Computed values

water-induced splitting of the Si–N linkage of Si(NH₂)F₂-NHSiH₃ (a molecular model of silicon nitride) in aqueous media, associative pathway in pure water, 3 extra explicit H2O; LC-ωPBE-D3(BJ)/SMD//B3LYP-D4 (remark: this method missed its lab check; probably overstates the barrier, as another protonated group would leave first; another path, with a much lower barrier, may be taken instead; ωB97M-V's Si-N barriers are far below those from measured etch rates); Gibbs energy barrier at 25 °C (largest rise from the reactants or any minimum reached first) 51.9 kJ/mol; log10 of the Eyring rate per bond in s⁻¹ (25 °C, in pure water) 3.7
tetragonal lanthanum disilicide [I4₁/amd], Nᵢ; RPBE (remark: not checked against measurements); formation energy relative to that of N's most stable site (extreme La-rich limit, where a native defect costs no energy) 0.21 eV; formation energy relative to that of N's most stable site (extreme Si-rich limit, where a native defect costs no energy) 0.13 eV; formation energy relative to that of N's most stable site (chemical potentials midway between their two extremes) 0.00 eV